formula, symmetry, case, method, result
HZO (HfZrO4), Pc, +2.25% uniaxial strain along [001], DFT (PBEsol), longest Hf bond length in the first coordination shell 2.251 Å; mean ε_trans -0.523 %
GeSi5N8, Pm, "-2.25% biaxial strain in the (100) plane, other dimensions held", MACE-MPA-0 (machine-learned potential), energy relative to the unstrained structure 20.06 meV per atom; average in-plane stress (tensile positive) -13.79 GPa